r²SCAN+rVV10 gives a surface N atom (bonded to 3 Si, and to Si of the adsorbate; level with the adsorbate-free surface's top heavy atom) beside intact adsorbed SiMe2(NMe2)2 on clean β-Si3N4(0001) surface (surface coverage 0.67 nm⁻²) (remark: the surface is metastable, as it has a lower form; at best metastable, as a reacted form is lower) a N-Si bond length (min) of 1.72 Å, a longest N-Si bond distance of 1.82 Å and a nitrogen–silicon bond distance to the adsorbate of 2.16 Å.